Task: estimate the HSE06 result for an O vacancy near the interface of amorphous Al2O3 on amorphous InGaZn4O7 (2.1 Å into the amorphous Al2O3 from interface 2, at a site bonded to 3 Al) (remark: one site in one model; a metastable level; not converged with the cell's size; this method missed its lab check).
Answer: thermodynamic charge-state transition energy (+1/0) measured from the valence band top of amorphous InGaZn4O7 2.15 eV, (+1/0) charge transition level below the CBM of amorphous InGaZn4O7 0.32 eV, thermodynamic charge-state transition energy (+1/0) measured from the valence band top of amorphous Al2O3 2.13 eV and (+1/0) charge transition level below the CBM of amorphous Al2O3 3.31 eV

Q: What does r2SCAN+rVV10 give for the band of the free N-H stretch of hydrogen-bonded NH2 bonded to Al (one mode per cell) at the reacting site after the step N-H* + HfCl4 → N-HfCl3* + HCl on saturated AlN(10-10) with one Al–NH2 bond per topmost Al and one N–H bond per topmost N (simulation cell of 0.9 nm²) (remark: not checked against measurements; noisy force constants; the product may have lower forms)?
A: The out-of-plane IR intensity per cell is 0.1 km/mol.